DFT results

SiO2 (P21, No. 4) (at a pressure of 4 GPa) was studied in DFT (r2SCAN), where its ε(0) equals 4.2. In the lab, SiO2 (amorphous, fused quartz) at ambient pressure shows a static permittivity of 3.78 (at 1 kHz).

Sr3Ga3Ge2SbO14 (P321, No. 150) ((0001) biaxial strain, ε = +1.5%) was studied in DFT (PBEsol), where its ε(0) equals 15.5.

K2Sb2SSe3 (P1) was studied in DFT (PBEsol) (remark: doubtful), where its ε(0) equals 17.0.

LuGaAl2O6 (R3m, No. 160) was studied in DFT (PBEsol), where its ε(0) equals 15.8.

Zn2Cd3In2S8 (F222, No. 22) was studied in DFT (r2SCAN), where its ε(0) equals 9.4.

Within DFT (PBEsol), ScGaN2 (P1) is found to have an ε(0) of 12.2.

AlGaSb2O8 (P2, No. 3) ((001) biaxial strain, ε = -1%) was studied in DFT (r2SCAN), where its ε(0) equals 11.3.

Within DFT (PBEsol), Ca2BeN2 (I4/mmm, No. 139) (using the Sr2BeN2 cell parameters) (remark: doubtful) is found to have an ε(0) of 41.6.

Within DFT (r2SCAN), Li2CdSiSe2STe (Cm, No. 8) is found to have an ε(0) of 8.4.

BeHgZnTe3 (Imm2, No. 44) was studied in DFT (PBEsol) (remark: doubtful), where its ε(0) equals 14.2.

Within r2SCAN+D3(BJ)-ATM, YAgSSe (Cmm2) is found to have an ε(0) of 16.9.

Within DFT (r2SCAN), Li3PSe4 (Pmn21, No. 31) is found to have an ε(0) of 6.9.

KAlSbH (R3m, No. 160) ((0001) biaxial strain, ε = +2%) was studied in PBEsol+D4, where its ε(0) equals 10.3.

Within DFT (r2SCAN), MgZn4S4Se (R3m) (+3% biaxial strain in the (0001) plane, other dimensions held) is found to have an ε(0) of 9.2.

Within DFT (r2SCAN), KAg3TiSe4 (P-43m, No. 215) is found to have an ε(0) of 6.4.

Cs2LiScCl6 (P-3m1, No. 164) was studied in DFT (r2SCAN), where its ε(0) equals 7.6.